First-principles data

r²SCAN+rVV10 predicts that C6H11N3O3 (P21, #4) has a stiffness coefficient c46 of 0.9 GPa.

DFT (r2SCAN) predicts that Y3Cu4Si4 (Immm, #71) has a stiffness coefficient c44 of 70.9 GPa, a stiffness coefficient c55 of 82.0 GPa and a stiffness coefficient c66 of 98.9 GPa.

r²SCAN+rVV10 predicts that C22H24CuN4O4 (P-1, #2) has a stiffness coefficient c24 of 1.8 GPa, a stiffness coefficient c25 of -4.2 GPa, a stiffness coefficient c26 of -8.8 GPa, a stiffness coefficient c34 of 0.8 GPa, a stiffness coefficient c35 of -1.3 GPa and a stiffness coefficient c36 of 1.5 GPa.

r²SCAN+rVV10 predicts that BaSr2F (Fd-3m, #227) has a stiffness coefficient c11 of 33.6 GPa, a stiffness coefficient c12 of 13.0 GPa and a stiffness coefficient c44 of 12.3 GPa.